Calculations on a neutral vacant W site (Va_W) (next to 2 Mo and 6 W) in MoW7 (#229) (supercell of 32 atoms) with r2SCAN meta-GGA yield a DOS near EF (about ±0.4 eV) of 0.456 states/eV per atom.
With r2SCAN meta-GGA, we obtain for Co-site Rh (Rh_Co) (site 2 of 3) in Co5Ir2 (#166) (with 5% rhodium) a DOS near EF (about ±0.4 eV) of 0.938 states/eV per atom, a degree of spin polarisation around EF of -58.83 %, a total magnetic moment per cell of 41.26 Bohr magnetons and a largest on-site spin moment of 2.008 Bohr magnetons.
With HSE12s, we obtain for Ni substituting for Co (next to 4 Co and 8 Fe) in Fe4Co3Pd (I4/mmm) (1 in 12) a DOS near EF (about ±0.4 eV) of 0.285 states/eV per atom, a degree of spin polarisation around EF of -28.83 %, a total magnetic moment per cell of 75.58 Bohr magnetons and a largest on-site spin moment of 3.550 Bohr magnetons.
With mBEEF, we obtain for a neutral vacant Se site (Va_Se) in InAg2BaSe4 (#121) (supercell of 32 atoms) a DOS near EF (about ±0.4 eV) of 0.201 states/eV per atom.
With DFT (PBEsol), we obtain for Ti2WC2Si (#156) a DOS near EF (about ±0.4 eV) of 0.388 states/eV per atom.
With vdW-DF2, we obtain for Ta substituting for Hf in HfVMn4 (F-43m) (1 in 4) a DOS near EF (about ±0.4 eV) of 1.484 states/eV per atom and a degree of spin polarisation around EF of 1.08 %.
With BEEF-vdW, we obtain for Zr2Fe3Ni (P63/mmc) (remark: doubtful) a DOS near EF (about ±0.4 eV) of 1.000 states/eV per atom and a largest on-site spin moment of 1.545 Bohr magnetons.
With DFT (PBEsol), we obtain for a neutral Si antisite on the Ir site (Si_Ir) in IrSrSi (#129) (supercell of 24 atoms) a DOS near EF (about ±0.4 eV) of 0.514 states/eV per atom.
With r²SCAN+SOC, we obtain for AgCu3 (P4/mmm) a DOS near EF (about ±0.4 eV) of 0.279 states/eV per atom.
With rMS-RPBEl, we obtain for a neutral Ti-on-Ta antisite in TiTa2NbC4 (P4/mmm) (32-atom cell) a DOS near EF (about ±0.4 eV) of 0.307 states/eV per atom.
With HSEsol, we obtain for neutral interstitial Ti (Ti_i) in Ti4N (#221) (supercell of 35 atoms) a DOS near EF (about ±0.4 eV) of 0.622 states/eV per atom.
With DFT (PBEsol), we obtain for neutral N in an interstitial position (N_i) in Ni12PtFe2Mn (#139) (supercell of 32 atoms) a DOS near EF (about ±0.4 eV) of 1.046 states/eV per atom, a degree of spin polarisation around EF of -35.74 %, a total magnetic moment per cell of 30.15 Bohr magnetons and a largest on-site spin moment of 3.312 Bohr magnetons.